Simulation summary

a mean-field microkinetic model on optB88-vdW//rev-vdW-DF2 (worse than guessing on published processes) gives Co growth on Co(0001) by thermal ALD, half-cycle A: CoH(PF3)4, half-cycle B: HCOOH (doses: 10 Pa for 2 s then 100 Pa for 10 s, with 5 s purges) (remark: this model missed its lab check; no growth of Co, with solid C favoured; that may be false, as this functional puts deposition too far uphill) a net Co growth per cycle (100 °C) of 0.00 atoms/nm².
a mean-field microkinetic model on r2SCAN+rVV10//rev-vdW-DF2 (worse than guessing on published processes) gives thermal ALD of CoSi2 on Co/Si-terminated CoSi2(110) using CoCl2 and then Si2H6 (doses: 10 Pa for 2 s then 100 Pa for 10 s, with 5 s purges) (remark: this model missed its lab check; growth may be false or begin too cold, as the functionals may put it too far downhill; growth from the precursor alone may be false; some by-products' volatility is assumed; self-limited growth; the amount may depend on the film's assumed reach) a net Co growth per cycle (100 °C) of 15 atoms/nm², a net Si growth per cycle (100 °C) of 30 atoms/nm², a net Co growth per cycle (200 °C) of 20 atoms/nm² and a net Si growth per cycle (200 °C) of 41 atoms/nm².
a mean-field microkinetic model on RPBE//rev-vdW-DF2 (worse than guessing on published processes) predicts that thermal ALD of CoSi on Co/Si-terminated CoSi(100) from Co(iPr-amd)2, then SiH3Cl (doses: 10 Pa for 2 s then 100 Pa for 10 s, with 5 s purges, iPr-amd: N,N'-diisopropylacetamidinate) (remark: this model missed its lab check; growth from the precursor alone may be false; the precursor already loosens a ligand as it lands; the model has no sink for the precursor's carbon, so any that stays limits growth; some by-products' volatility is assumed; the precursor may be bound too weakly, as this method favours another spin; no growth of CoSi; that may be false, as this functional puts deposition too far uphill) has a net Co growth per cycle (100 °C) of 0.00 atoms/nm², a net Si growth per cycle (100 °C) of 0.00 atoms/nm², a net Co growth per cycle (200 °C) of 0.00 atoms/nm², a net Si growth per cycle (200 °C) of 0.00 atoms/nm², a net Co growth per cycle (300 °C) of 0.00 atoms/nm² and a net Si growth per cycle (300 °C) of 0.00 atoms/nm².